DFT results

Formula & Space group & Functional & Remark & Mixing energy relative to La$_4$PSbBi$_2$ and Y$_4$PSbBi$_2$ in the P2/m structure [meV atom⁻¹] \\
\hline
La2Y2PSbBi2 & P2/m & optB88-vdW & doubtful: it includes the strain energy of another functional's geometry & 21.27 \\